Calculated properties

When the point defect Ge_P in zincblende indium(III) phosphide (charge 0, spin 1/2, about C1 symmetry, nucleus: P with 4 In at 2.56 to 2.59 Å, 4.11 Å from the atom with the most spin) is calculated with HSE (remark: sensitive to the k-mesh; the isotropic part lacks core polarization), the principal ³¹P hyperfine value (smallest in size) is 14.8 MHz, the principal ³¹P hyperfine value (middle in size) is 15.9 MHz and the principal ³¹P hyperfine value (largest in size) is 95.0 MHz.

We ran HSE on the P_Si-Ti_Hf associate in zircon-type hafnium orthosilicate (charge -2, spin 1/2, about C1 symmetry, nucleus: P with 3 O at 1.56 to 1.59 Å and 1 Si at 2.30 Å, part of the defect, 2.95 Å from the atom with the most spin) (remark: the isotropic part lacks core polarization) and found that its principal ³¹P hyperfine value (smallest in size) is 0.06 MHz, its principal ³¹P hyperfine value (middle in size) is -0.46 MHz and its principal ³¹P hyperfine value (largest in size) is 3.00 MHz.

When the point defect Ti_Ga in cubic gallium(III) phosphide (charge 0, spin 1/2, about D2 symmetry, nucleus: P with 4 Ga at 2.36 Å, 5.96 Å from the atom with the most spin, mean of 4 alike) is calculated with HSE (remark: the isotropic part lacks core polarization), the principal ³¹P hyperfine value (smallest in size) is -1.65 MHz, the principal ³¹P hyperfine value (middle in size) is -1.68 MHz and the principal ³¹P hyperfine value (largest in size) is -3.11 MHz.

When the P_Si-Sn_Si associate in α-quartz silicon dioxide (charge 0, spin 1/2, about C1 symmetry, nucleus: P with 4 O at 1.49 to 1.55 Å, part of the defect, 3.19 Å from the atom with the most spin) is calculated with HSE (remark: the isotropic part lacks core polarization), the principal ³¹P hyperfine value (smallest in size) is -3.17 MHz, the principal ³¹P hyperfine value (middle in size) is -4.28 MHz and the principal ³¹P hyperfine value (largest in size) is 5.70 MHz.